{"formula": "Sc2IrO6", "sg": "P321", "case": "(10-11) surface", "xc": "DFT-r2SCAN", "remark": "may be polar", "surface energy γ [J/m²]": 1.2}
{"formula": "BC3N(0001)", "sg": "#160", "xc": "DFT-r2SCAN", "surface energy γ [J/m²]": 0.1}
{"formula": "Fe6MoTi2(0001)", "sg": "#189", "xc": "DFT-r2SCAN", "surface energy γ [J/m²]": 2.6}
{"formula": "chalcopyrite GaAgSe2(101)", "xc": "DFT-r2SCAN", "surface energy γ [J/m²]": 0.4}
{"formula": "CaCo4N4", "sg": "I4/m", "case": "(100) surface", "xc": "DFT-r2SCAN", "surface energy γ [J/m²]": 0.8}
{"formula": "Co2MnTa(331)", "sg": "#225", "xc": "DFT-r2SCAN", "surface energy γ [J/m²]": 3.0}
{"formula": "NiCrGdSmSi4(013)", "sg": "#59", "xc": "DFT-r2SCAN", "surface energy γ [J/m²]": 1.6}
{"formula": "AlHg6AgTe8(101)", "sg": "#111", "xc": "r²SCAN+rVV10", "surface energy γ [J/m²]": 0.4}
{"formula": "LaLi3As2(0001)", "sg": "#164", "xc": "DFT-r2SCAN", "remark": "may be polar", "surface energy γ [J/m²]": 0.8}
{"formula": "Be4As2S(01-13)", "sg": "#156", "xc": "r²SCAN+rVV10", "surface energy γ [J/m²]": 0.7}
{"formula": "GeSe2S(001)", "sg": "#2", "xc": "DFT-r2SCAN", "surface energy γ [J/m²]": 0.0}
{"formula": "Sn2InV9(001)", "sg": "#131", "xc": "DFT-r2SCAN", "surface energy γ [J/m²]": 1.9}
{"formula": "Fe3Ta(110)", "sg": "#63", "xc": "DFT-r2SCAN", "surface energy γ [J/m²]": 2.7}
{"formula": "PbGe2O6(30-32)", "sg": "#150", "xc": "DFT-r2SCAN", "surface energy γ [J/m²]": 1.2}
{"formula": "AlFe7(011)", "sg": "#12", "xc": "DFT-r2SCAN", "surface energy γ [J/m²]": 2.4}
{"formula": "KRb2P(100)", "sg": "#216", "xc": "DFT-r2SCAN", "surface energy γ [J/m²]": 0.2}
{"formula": "Ir3CoFe2(310)", "sg": "#65", "xc": "DFT-r2SCAN", "surface energy γ [J/m²]": 2.8}
{"formula": "Sn2Ge(301)", "sg": "#12", "xc": "DFT-r2SCAN", "surface energy γ [J/m²]": 0.8}
{"formula": "HfYLaBaO6(100)", "sg": "#4", "xc": "DFT-r2SCAN", "surface energy γ [J/m²]": 1.2}
{"formula": "Ga2CuMn3(10-12)", "sg": "#164", "xc": "DFT-r2SCAN", "surface energy γ [J/m²]": 1.2}
{"formula": "MnCN2(01-12)", "sg": "#166", "xc": "DFT-r2SCAN", "surface energy γ [J/m²]": 0.4}
{"formula": "Sn8CrTi3(001)", "sg": "#5", "xc": "DFT-r2SCAN", "surface energy γ [J/m²]": 0.9}
{"formula": "GaCo3(102)", "sg": "#123", "xc": "DFT-r2SCAN", "surface energy γ [J/m²]": 1.9}
{"formula": "V2K2S5(11-1)", "sg": "#15", "xc": "r²SCAN+rVV10", "surface energy γ [J/m²]": 0.2}
{"formula": "Tc2SBr2Cl4(201)", "sg": "#12", "xc": "r²SCAN+rVV10", "surface energy γ [J/m²]": 0.1}
{"formula": "TiVZn6", "sg": "Fm-3m", "case": "(110) surface", "xc": "DFT-r2SCAN", "surface energy γ [J/m²]": 1.6}
{"formula": "ZrBaN2(001)", "sg": "#129", "xc": "DFT-r2SCAN", "surface energy γ [J/m²]": 0.6}
{"formula": "As2Te3(001)", "sg": "#36", "xc": "r²SCAN+D4", "surface energy γ [J/m²]": 0.1}
{"formula": "Cu4Ti3O8", "sg": "P2/c", "case": "(12-1) surface", "xc": "DFT-r2SCAN", "surface energy γ [J/m²]": 0.8}
{"formula": "Sn3InCaCs3(102)", "sg": "#62", "xc": "DFT-r2SCAN", "remark": "may be polar", "surface energy γ [J/m²]": 0.2}
{"formula": "Ti3AlTbCa3O12(11-3)", "sg": "#7", "xc": "DFT-r2SCAN", "surface energy γ [J/m²]": 1.4}
{"formula": "NiNbSi(112)", "sg": "#63", "xc": "DFT-r2SCAN", "surface energy γ [J/m²]": 2.6}